Computed values

* Co1 Si2 in Fm-3m, Ta-vacancy pair (Ta<sub>i</sub>–V<sub>Co</sub>), in a hole beside the vacant site: LAK + defect scattering theory (remark: not checked against measurements; probably only metastable against splitting into two defects) Δρ<sub>0</sub>/c in the dilute limit 19.1 μΩ cm per at.%
* Al3 V1 in I4/mmm, N-vacancy pair (N<sub>i</sub>–Vac<sub>V</sub>), Strukturbericht D0_22: r2SCAN + defect scattering theory (remark: not checked against measurements; only the initial slope, as a whole at.% may add far less) direction-averaged residual resistivity per atomic percent in the dilute limit 157 μΩ cm per at.%, residual resistivity increase per at.% of defects along [100], dilute limit 186 μΩ cm per at.%, dilute-limit defect resistivity per at.% for current along c 100 μΩ cm per at.%
* Al3 Os2 in I4/mmm, N-vacancy pair (N<sub>i</sub>–V<sub>Al</sub>), empty 2a site of the Al sublattice: PBEsol + defect scattering theory (remark: not checked against measurements; spin-orbit coupling would change it; only metastable, as the same atoms are lower as a pair) direction-averaged residual resistivity per atomic percent in the dilute limit 75.2 μΩ cm per at.%
* Al3 Pd2 in P-3m1, O in an interstitial position (O<sub>i</sub>), displacing one Pd atom from its lattice site: RPBE + defect scattering theory (remark: not checked against measurements; less reliable, as a host atom has left its site) direction-averaged residual resistivity per atomic percent in the dilute limit 27.3 μΩ cm per at.%
* Al2Y in Fd-3m, interstitial O next to a vacancy of Al: r2SCAN + defect scattering theory (remark: not checked against measurements) Δρ<sub>0</sub>/c in the dilute limit 46.5 μΩ cm per at.%
* Si3 W5 in I4/mcm, single additional W atom, in a Si site, the original Si pushed off it: RPBE + defect scattering theory (remark: not checked against measurements; less reliable, as a host atom has left its site; spin-orbit coupling would change it) direction-averaged residual resistivity per atomic percent in the dilute limit 127 μΩ cm per at.%
* Al8 Mo3 in C2/m, O-vacancy pair (O<sub>i</sub>–V<sub>Mo</sub>), Mo vacancy at Wyckoff 2a, monoclinic cell with β = 101°: LAK + defect scattering theory (remark: not checked against measurements; only the initial slope, as a whole at.% may add far less) direction-averaged residual resistivity per atomic percent in the dilute limit 314 μΩ cm per at.%
* Si2 Ti1 in Cmcm, C-vacancy pair (C<sub>i</sub>–V<sub>Ti</sub>), in a hole beside the vacant site: PBEsol + defect scattering theory (remark: not checked against measurements) direction-averaged residual resistivity per atomic percent in the dilute limit 85.2 μΩ cm per at.%
* Al3 Zr4 in P6/mmm, N-vacancy pair (N<sub>i</sub>–V<sub>Zr</sub>), one Zr removed from the 2d site: RPBE + defect scattering theory (remark: not checked against measurements; probably only metastable against splitting into two defects) direction-averaged residual resistivity per atomic percent in the dilute limit 61.4 μΩ cm per at.%
* Al1 Ru1 in Pm-3m, single additional Al atom, in a Ru site, the original Ru pushed off it: r2SCAN + defect scattering theory (remark: not checked against measurements; may not be converged with the cell's size; less reliable, as a host atom has left its site; may depend on the cell's size) Δρ<sub>0</sub>/c in the dilute limit 21.6 μΩ cm per at.%
* Al6 Re1 in Cmcm, O-vacancy pair (O<sub>i</sub>–V<sub>Al</sub>), aluminum vacancy on the 8e site: LAK + defect scattering theory (remark: not checked against measurements; only the initial slope, as a whole at.% may add far less; probably only metastable against splitting into two defects) direction-averaged residual resistivity per atomic percent in the dilute limit 62.7 μΩ cm per at.%
* Al2 Pt1 in Fm-3m, O in an interstitial position (O<sub>i</sub>), displacing one Pt atom from its lattice site: RPBE + defect scattering theory (remark: not checked against measurements; less reliable, as a host atom has left its site; another form has nearly the same energy) Δρ<sub>0</sub>/c in the dilute limit 17.3 μΩ cm per at.%